First-principles data

When intermetallic FePtCo2Pd8 (space group Pm) is calculated with PBEsol, the mean distance from Pd to its 12 nearest neighbours is 2.702 Å.
When intermetallic VPdPt (space group Pmmm) (1 + 1 superlattice) is calculated with r2SCAN, the mean distance from Pd to its 12 nearest neighbours is 2.721 Å.